First-principles data

Crystal  Symmetry  Case  Theory  Remark  Isotropic hyperfine parameter a for ¹⁷O [MHz]  A_dip(¹⁷O) (A∥ = A_iso + 2A_dip) [MHz]  e²qQ/h for ¹⁷O [MHz]  Site spin magnetisation (Voronoi-cell integration) [electrons]
HfO2  Pca21  La on Hf's site next to La on Hf's site, charge -1, spin 1/2, about C1 symmetry, nucleus: O with 2 Hf at 1.99 to 2.13 Å, 1 O at 2.25 Å and 1 La at 2.58 Å, 2.25 Å from the atom with the most spin  PBEsol on HSE06 geometries  this charge is never the stable one; the defect's images may have set the spin's place; the electron may be partly the host's own  -29.3  -57.9  -5.96  0.375